Simulation summary

Crystal, Symmetry, Case, Method, Remark, CBM effective mass [m_e], experiment
ordered AlAs0.75Sb0.25, No. 38, -, mBJ, -, 0.18, -
cubic perovskite calcium hafnate, No. 221, -, GGA-PBEsol, -, 0.49, -
HgBr2 (mercuric bromide), -, 2D slab, r²SCAN, -, 0.56, -
Rb2FCl, No. 123, -, PBE+D3(BJ), -, 0.46, -
SnPtS4, -, 2D slab, GGA-PBEsol, -, 0.52, -
Sr3SO6, No. 63, at 2 GPa, GGA-PBE, -, 0.54, -
LiAgCl2, No. 166, "-3% uniaxial strain along [0001], other dimensions held", GGA-PBEsol, -, 0.37, -
Sr2HfZrO6, No. 14, +0.8% biaxial strain in the (001) plane, GGA-PBE, -, 0.68, -
Ti2Si3C5, No. 156, +1% uniaxial strain along [0001], GGA-PBE, doubtful, 0.97, -
vacancy-ordered double perovskite cesium hexachlorostannate, No. 225, "+2.4% biaxial strain in the (001) plane, other dimensions held", GLLB-SC, -, 0.81, -
Cu2FeSiTe4, No. 42, -, PBE+U, -, 0.46, -
Na4BaS2Cl2, No. 123, -, PW91, -, 0.38, -
h-boron nitride, -, +1.6% uniaxial strain along [11-20], rev-vdW-DF2, -, 0.52, -
zinc-blende CdS, F-43m, -3% biaxial strain in the (111) plane, TPSS, -, 0.13, unstrained CdS (P63mc): electron mass 0.2 m_e (0 K)
Hf2TiSnS8, No. 8, "+3% biaxial strain in the (100) plane, other dimensions held", PBE+D3(BJ), -, 0.58, -
ScAlO3 (scandium aluminate), No. 140, -, WC, -, 1.17, -
Pb2ZrSnO6, No. 123, -, PW91, -, 0.29, -
Ge3Si11, No. 44, +1.5% uniaxial strain along [100], r²SCAN, -, 0.29, -
ordered Mg0.5Zn0.5O, No. 123, +2% uniaxial strain along [100], LDA (VWN), -, 0.25, -
Mg4GeSiO8, No. 156, +0.8% uniaxial strain along [0001], rev-vdW-DF2, -, 0.40, -
LiHgPO4, No. 62, -, revPBE, -, 0.44, -
Na2TaNbO6, No. 225, -1% uniaxial strain along [110], r²SCAN, -, 0.42, -
InBN2, No. 115, -, PW91, -, 0.14, -
c-boron arsenide, -, -, r²SCAN, -, 0.29, -